{"compound": "ordered Pb₂SnSe₂.₅Te₀.₅", "space_group": "P3m1, no. 156", "system": "neutral Se monovacancy (VSe) (site 5 of 5), 36-atom cell, μi = μi(pure element)", "method": "HSE", "remark": "doubtful: it includes the strain energy of another functional's geometry", "formation enthalpy [eV]": 2.4}
{"compound": "Ti3MoC4", "space_group": "R-3m", "system": "neutral Ti-on-Mo antisite, 32-atom cell, from the pure elements", "method": "mBEEF", "remark": "doubtful: it includes the strain energy of another functional's geometry", "formation enthalpy [eV]": -2.2}
{"compound": "PtPdCu6", "space_group": "P4/mmm", "system": "neutral Pd vacancy, 32-atom cell, from the pure elements", "method": "HSE", "remark": "doubtful: it includes the strain energy of another functional's geometry", "formation enthalpy [eV]": 1.9}
{"compound": "Zr₆MnSi₂ (zirconium manganese silicide)", "space_group": "P31m, no. 157", "system": "neutral Si monovacancy (VSi), 27-atom cell, μi = μi(pure element)", "method": "LDA", "remark": "doubtful: it includes the strain energy of another functional's geometry", "formation enthalpy [eV]": 3.7}
{"compound": "Sr-Mn-Bi compound SrMnBi₂", "space_group": "C2, no. 5", "system": "neutral Mn monovacancy (VMn) (site 2 of 2), 32-atom cell, μi = μi(pure element)", "method": "vdW-DF2", "remark": "doubtful: it includes the strain energy of another functional's geometry", "formation enthalpy [eV]": -0.5}
{"compound": "Sr-Ag-Zn-Al compound Sr₂Ag₄ZnAl₃", "space_group": "P-4m2, no. 115", "system": "neutral Sr monovacancy (VSr), 40-atom cell, μi = μi(pure element)", "method": "LDA", "remark": "doubtful: it includes the strain energy of another functional's geometry", "formation enthalpy [eV]": 3.8}
{"compound": "HfSnO₄ (hafnium tin oxide)", "space_group": "P-42₁m, no. 113", "system": "neutral H interstitial (Hᵢ), 24-atom cell, μi = μi(pure element)", "method": "r²SCAN", "formation enthalpy [eV]": 1.8}
{"compound": "Mg-Rh-Ni compound Mg₄Rh₃Ni", "space_group": "R-3m, no. 166", "system": "neutral Mg monovacancy (VMg) (next to 3 Ni and 5 Rh), 32-atom cell, μi = μi(pure element)", "method": "r²SCAN+rVV10", "formation enthalpy [eV]": 3.4}
{"compound": "Y₇Au₂Te₂ (yttrium gold telluride)", "space_group": "Imm2, no. 44", "system": "neutral Y monovacancy (VY) (next to 3 Te), 33-atom cell, μi = μi(pure element)", "method": "TM", "remark": "doubtful: it includes the strain energy of another functional's geometry", "formation enthalpy [eV]": 2.5}
{"compound": "Ga4Al3Sb7", "space_group": "R3", "system": "neutral Sb vacancy (next to 2 Al and 2 Ga), 28-atom cell, from the pure elements", "method": "HSE", "remark": "doubtful: it includes the strain energy of another functional's geometry", "formation enthalpy [eV]": 3.8}
{"compound": "Li₂ScMnS₄ (lithium scandium manganese sulfide)", "space_group": "P2/m, no. 10", "system": "neutral antisite Li on the Mn sublattice (LiMn), 32-atom cell, μi = μi(pure element)", "method": "GGA-PBEsol", "formation enthalpy [eV]": -1.1}
{"compound": "Hf-Mn-Al compound HfMn₈Al₃", "space_group": "P3m1, no. 156", "system": "neutral antisite Hf on the Al sublattice (HfAl) (next to 3 Al, 1 Hf and 12 Mn), 36-atom cell, μi = μi(pure element)", "method": "PET-OMat-S (machine-learned potential)", "formation enthalpy [eV]": -0.5}
{"compound": "Co1 F1 Li1 O4 S1", "space_group": "P-1, no. 2", "system": "neutral H interstitial (Hᵢ), 32-atom cell, μi = μi(pure element)", "method": "r²SCAN", "formation enthalpy [eV]": 1.3}
{"compound": "KMg₄Sb₃ (potassium magnesium antimonide)", "space_group": "P4/mmm, no. 123", "system": "neutral antisite Sb on the Mg sublattice (SbMg), 32-atom cell, μi = μi(pure element)", "method": "HSE", "remark": "doubtful: it includes the strain energy of another functional's geometry", "formation enthalpy [eV]": 2.3}
{"compound": "Ta₅Sb₄ (tantalum antimonide)", "space_group": "I4/m, no. 87", "system": "neutral Ta monovacancy (VTa) (13-fold site), 27-atom simulation cell, Sb-rich chemical potentials", "method": "r²SCAN+SOC", "remark": "doubtful: it includes the strain energy of another functional's geometry", "formation enthalpy [eV]": 1.4}
{"compound": "NaBe₄As₃ (sodium beryllium arsenide)", "space_group": "P4/mmm, no. 123", "system": "neutral As monovacancy (VAs) (4-fold site), 64-atom cell, μi = μi(pure element)", "method": "GGA-PBEsol", "formation enthalpy [eV]": 2.6}